{"formula": "Ag2Cu3F8", "sg": "C2/m", "case": "(110) surface plane, 10.2 Å slab", "xc": "DFT-PBEsol", "surface formation energy [J m-2]": 0.19}
{"formula": "Mg2ZnN2", "sg": "I4/mmm", "case": "(100) surface plane, 6.3 Å slab", "xc": "DFT (LDA)", "remark": "doubtful: it includes the strain energy of another functional's geometry", "surface formation energy [J m-2]": 1.69}
{"formula": "Zr2MoRh", "sg": "Fm-3m", "case": "(110) surface plane, 4.6 Å slab", "xc": "rev-vdW-DF2", "remark": "doubtful: it includes the strain energy of another functional's geometry", "surface formation energy [J m-2]": 2.12}
{"formula": "Ti2Cr", "sg": "I4/mmm", "case": "(101) surface, 14.5 Å film", "xc": "hybrid DFT (HSE06)", "remark": "doubtful: it includes the strain energy of another functional's geometry", "surface formation energy [J m-2]": 2.52}
{"formula": "Ti3WNi2", "sg": "P4/mmm", "case": "(110) surface plane, 8.7 Å slab", "xc": "DFT (r2SCAN)", "surface formation energy [J m-2]": 2.23}
{"formula": "full-Heusler ScPd2Sn", "case": "(110) surface plane, 6.9 Å slab", "xc": "optB88-vdW", "remark": "doubtful: it includes the strain energy of another functional's geometry", "surface formation energy [J m-2]": 1.21}
{"formula": "BaRh2Zn2", "sg": "I4/mmm", "case": "(100) surface plane, 11.2 Å slab", "xc": "DFT (r2SCAN)", "surface formation energy [J m-2]": 1.09}
{"formula": "lanthanum tantalate", "sg": "I41/a", "case": "(001) surface plane, 5.7 Å slab", "xc": "PET-OMAD-S (machine-learned potential)", "surface formation energy [J m-2]": 0.36}
{"formula": "In2PSb", "sg": "I-42d", "case": "(110) surface plane, 4.4 Å slab", "xc": "r2SCAN+D3(BJ)", "surface formation energy [J m-2]": 0.55}
{"formula": "Sr2Pd", "sg": "Pnma", "case": "(001) surface plane, 9.6 Å slab", "xc": "DFT-PBEsol", "surface formation energy [J m-2]": 0.44}
{"formula": "NbRh3", "sg": "Pm-3m", "case": "(111) surface plane, 4.4 Å slab", "xc": "DFT-PBEsol", "surface formation energy [J m-2]": 2.55}
{"formula": "CaPdSeO6", "sg": "P312", "case": "(11-20) surface, 7.5 Å film", "xc": "MS-PBEl", "remark": "doubtful: it includes the strain energy of another functional's geometry", "surface formation energy [J m-2]": 1.23}
{"formula": "MgAg2TiS4", "sg": "I-4", "case": "(100) surface plane, 8.5 Å slab", "xc": "hybrid DFT (HSE06)", "surface formation energy [J m-2]": 0.46}
{"formula": "ScZr5Rh6", "sg": "Cmmm", "case": "(010) surface plane, 13.8 Å slab", "xc": "HSEsol", "remark": "doubtful: it includes the strain energy of another functional's geometry", "surface formation energy [J m-2]": 1.60}
{"formula": "In5S7", "sg": "C2/m", "case": "(110) surface, 10.8 Å film", "xc": "MS-B86bl", "remark": "doubtful: it includes the strain energy of another functional's geometry", "surface formation energy [J m-2]": 0.22}
{"formula": "BaMg2Bi2", "sg": "I4/mmm", "case": "(101) surface plane, 4.4 Å slab", "xc": "HISS", "remark": "doubtful: it includes the strain energy of another functional's geometry", "surface formation energy [J m-2]": 0.45}
{"formula": "La2Ag2SiSn", "sg": "P3m1", "case": "(11-20) surface, 7.0 Å film", "xc": "SG4", "remark": "doubtful: it includes the strain energy of another functional's geometry", "surface formation energy [J m-2]": 1.20}
{"formula": "Ba3AuAg3", "sg": "C2/m", "case": "(001) surface, 15.9 Å film", "xc": "optB88-vdW", "remark": "doubtful: it includes the strain energy of another functional's geometry", "surface formation energy [J m-2]": 0.54}
{"formula": "HfNiGa", "sg": "P-62m", "case": "(10-10) surface plane, 11.8 Å slab", "xc": "PET-MAD-S 1.6 (machine-learned potential)", "surface formation energy [J m-2]": 2.37}
{"formula": "Ag5Cu3", "sg": "I4mm", "case": "(100) surface plane, 5.9 Å slab", "xc": "DFT (r2SCAN)", "surface formation energy [J m-2]": 1.16}
{"formula": "Rb2CuAuCl2Br4", "sg": "I4/mmm", "case": "(100) surface plane, 7.4 Å slab", "xc": "DFT (r2SCAN)", "surface formation energy [J m-2]": 0.15}
{"formula": "BaMg2Au", "sg": "Cmcm", "case": "(001) surface plane, 12.6 Å slab", "xc": "PET-OMAD-S (machine-learned potential)", "surface formation energy [J m-2]": 0.64}
{"formula": "MgHf4Zn5", "sg": "P4/mmm", "case": "(110) surface plane, 4.6 Å slab", "xc": "DFT-PBEsol", "surface formation energy [J m-2]": 1.69}
{"formula": "La2Pd2Ge", "sg": "P4/mbm", "case": "(100) surface plane, 11.3 Å slab", "xc": "vdW-DF3-opt1", "remark": "doubtful: it includes the strain energy of another functional's geometry", "surface formation energy [J m-2]": 1.20}